First-principles data

compound, symmetry, method, result
C11H10O3, P21, r2SCAN+rVV10, mean Bader charge (C) 0.25 e; mean Bader charge (H) 0.08 e; mean Bader charge (O) -1.18 e
BaTeS₂O₈, #12, r²SCAN, mean Bader charge (Ba) 1.77 e; mean Bader charge (Te) 1.35 e; mean Bader charge (S) 4.05 e; mean Bader charge (O) -1.40 e